First-principles data

formula, space group, case, method, result
MgZn4Te5, R3m, "(11-20) surface, 4.4 Å film", RPBE, theoretical band gap 2.84 eV
Sc2InAl3N6, P31m, -, PBEsol, hole effective mass (harmonic mean over directions) 3.362 m_0; modulus of rigidity (Hill average) 67.06 GPa; E_Hill 177.2 GPa; elastic modulus C11 258.5 GPa; elastic modulus C12 110.9 GPa